Calculated properties

Crystal	Space group	System	Method	Remark	Result	lab value
bct Sn	I4/mmm	(110) surface, 10.0 Å film	DFT-PBE	doubtful	surface energy 0.34 J/m2	Sn (I41/amd): mean surface energy 0.685 J/m² (solid-vapour, at the melting point)
rhombohedral GaAl₄As₃Sb₂	R3m	-	MACE-MPA-0 (machine-learned potential)	-	volume 25.9 Å³/atom	-